Simulation summary

[SevenNet-0+D3(BJ) (machine-learned potential)] rhombohedral Ba₂BiTaO₆, +1.6% biaxial strain parallel to (0001), zero out-of-plane strain: strain energy = 7.720 meV/atom, mean biaxial stress (tension positive) = 4.647 GPa
[DFT-PBE] Ga2Al2GeO8 (space group C2/m), +2.4% uniaxial strain along [001], other dimensions held: strain energy = 5.045 meV/atom, stress along the uniaxial loading direction (positive for tension) = 6.451 GPa
[DFT-PBE] CuPt-ordered InGaSb2 (space group R3m), +2% uniaxial strain along [0001]: strain energy = 2.883 meV/atom, stress along the uniaxial loading direction (positive for tension) = 1.430 GPa
[MEAM (force field)] MnFeCoNi (space group P2/m), (001) in-plane biaxial strain of -0.75%: strain energy = 1.367 meV/atom, mean biaxial stress (tension positive) = -2.596 GPa
[PET-OMat-S (machine-learned potential)] HfZr2SnO8 (space group Amm2), +6.75% shear strain between [001] and [100]: strain energy = -0.263 meV/atom, shearing stress = 0.415 GPa
[PBE+D3(BJ)] HfPtS2Se2 (space group P2/m), +2.25% shear strain between [001] and [010]: strain energy = 1.121 meV/atom, shearing stress = 0.762 GPa
[PET-MAD-S 1.6 (machine-learned potential)] PtTe2, sheet, +1.5% uniaxial strain along a shortest lattice vector: strain energy = 1.593 meV/atom, uniaxial membrane stress (negative in compression) = 0.732 N/m
[LAK] ordered AlP₀.₅As₀.₅ (space group Cm), under uniaxial strain of +1% in the [100] direction (remark: doubtful: it includes the strain energy of another functional's geometry): strain energy = -0.346 meV/atom